| crystal | space group | system | theory | remark | result | lab value |
|---|---|---|---|---|---|---|
| rhombohedral BTO | - | +3% strain along the [0001] axis, no transverse cell relaxation | DFT-PBEsol | doubtful | directional harmonic mean hole mass ⟨1/mh*⟩⁻¹ 1.238 m0 | - |
| ordered Ga0.8Al0.2P0.2As0.8 | R3m | - | DFT-PBEsol | - | directional harmonic mean hole mass ⟨1/mh*⟩⁻¹ 0.124 m0 | - |
| ordered Sn0.25Ge0.75O2 | C2/m | uniaxial strain ∥ [001]: -0.5% | DFT (LDA) | - | directional harmonic mean hole mass ⟨1/mh*⟩⁻¹ 1.289 m0; elastic strain energy 0.145 meV atom⁻¹; stress along the uniaxial loading direction (positive for tension) -0.847 GPa | - |
| ordered Sn0.5Si0.5O2 | Cmmm | - | SCAN | - | directional harmonic mean hole mass ⟨1/mh*⟩⁻¹ 1.363 m0 | - |
| chalcopyrite copper aluminum sulfide | - | - | DFT-PBE | - | directional harmonic mean hole mass ⟨1/mh*⟩⁻¹ 0.726 m0 | hole mass 1.1 m_e (single crystal, heavy holes, topmost valence band V1, from exciton translation mass 1.0-1.3, exciton reflectivity analysis) |
| Ca2ScTaO6 | P4/mmm | - | DFT-PBEsol | doubtful | directional harmonic mean hole mass ⟨1/mh*⟩⁻¹ 0.714 m0 | - |
| ordered In0.75Ga0.25Se | P3m1 | uniaxial strain ∥ [1-100]: -0.75% | PBE+D3(BJ) | - | directional harmonic mean hole mass ⟨1/mh*⟩⁻¹ 0.132 m0; elastic strain energy 0.310 meV atom⁻¹; stress along the uniaxial loading direction (positive for tension) -0.451 GPa | - |
| B5P3As2 | R3m | - | GFN1-xTB (tight binding) | - | directional harmonic mean hole mass ⟨1/mh*⟩⁻¹ 0.220 m0; shear modulus (VRH average) 133.3 GPa; E_VRH 313.0 GPa; elastic tensor component C11 352.9 GPa; elastic tensor component C12 71.80 GPa | - |
| ordered W0.75Mo0.25Te2 | P-6m2 | uniaxial strain ∥ [11-20]: -2.4% | DFT-PBE | - | directional harmonic mean hole mass ⟨1/mh*⟩⁻¹ 0.533 m0 | - |
| ordered K0.5Li0.5HO | Amm2 | at 6 GPa | DFT-PBE | - | directional harmonic mean hole mass ⟨1/mh*⟩⁻¹ 1.323 m0 | - |
| Sr2SbNbO6 | Pmm2 | - | DFT-PBEsol | doubtful | directional harmonic mean hole mass ⟨1/mh*⟩⁻¹ 0.800 m0 | - |
| Ge8SSe7 | Cm | -0.75% uniaxial strain along [010] | DFT (LDA) | doubtful | directional harmonic mean hole mass ⟨1/mh*⟩⁻¹ 0.399 m0 | - |
| Ge3Si3N8 | R3 | +1.2% biaxial strain in the (10-10) plane | DFT-PBE | doubtful | directional harmonic mean hole mass ⟨1/mh*⟩⁻¹ 1.311 m0; elastic strain energy 4.000 meV atom⁻¹ | - |
| sulphur | P3_121 | - | DFT-PBEsol | - | directional harmonic mean hole mass ⟨1/mh*⟩⁻¹ 0.879 m0 | - |
| Ba2TiSnO6 | Pmm2 | - | LAK | doubtful | directional harmonic mean hole mass ⟨1/mh*⟩⁻¹ 1.138 m0 | - |
| rutile stannic oxide | - | - | DFT-PBE | - | directional harmonic mean hole mass ⟨1/mh*⟩⁻¹ 1.460 m0 | - |